* α-cristobalite SiO2(101) with 4.9 single silanols per nm², reaction O-VOCl2* + H2O + H2O → O-VOCl(OH)* + HCl + H2O (co-reactant's ligand exchange; following O-H* + VOCl3 → O-VOCl2* + HCl; the grafted V is bonded to one O of the surface), 1.63 nm² cell: HSE06-D3(BJ)//r2SCAN+rVV10 (remark: not checked against measurements) co-adsorption energy of both molecules before reaction (negative if bound) -1.17 eV, reaction energy (from the separated reactants to the separated products) 0.11 eV, reaction energy (from the separated reactants to the adsorbed products, before desorption) -0.61 eV, desorption energy of both gaseous products 0.72 eV